Computed values

Crystal	Symmetry	System	Functional	Remark	Result
TiNbRu3Ga	Amm2	-	MACE-MPA-0 (machine-learned potential)	-	G_VRH 106.9 GPa; polycrystalline Young's modulus (Hill) 279.5 GPa; Poisson's ratio (Hill) 0.308; polycrystalline longitudinal sound velocity 6.330 km/s; transverse sound velocity vt of the polycrystalline aggregate 3.336 km/s; elastic-constant Debye temperature TD 452.2 K
VFeCoGa	F-43m, #216	+1.6% (001) biaxial strain, out-of-plane dimension fixed	SCAN	doubtful	DOS near EF (about ±0.2 eV) 0.617 states/eV per atom; avg. Fermi velocity vF 2.233 10⁵ m/s; spin polarization near the Fermi level 35.79 %; maximum local spin moment 1.273 Bohr magnetons
defect stannite ZnGa2Se4	I-42m	-	r2SCAN meta-GGA	-	Γ-point frequency of the computational cell's topmost phonon branch 271.5 cm^-1
LiLu2NbO6	R3, #146	-	mTASK	-	calculated Eg 4.99 eV